Calculated properties

formula & system & theory & remark & net GPC (Mo, 100 °C) [atoms/nm²] & net GPC (Mo, 300 °C) [atoms/nm²] & net GPC (Mo, 400 °C) [atoms/nm²] \\
\hline
Mo growth on the Mo(110) surface by thermal ALD with HMoCp(CO)3/HCOOH cycles & doses: 10 Pa for 2 s then 100 Pa for 10 s, with 5 s purges & a mean-field microkinetic model on optB88-vdW//rev-vdW-DF2 (worse than guessing on published processes) & this model missed its lab check; the model has no sink for the precursor's carbon, so any that stays limits growth; saturation is unsure, as dense layers rebuild the surface; no growth of Mo, with solid C favoured; that may be false, as this functional puts deposition too far uphill & 0.00 & 0.00 & 0.00 \\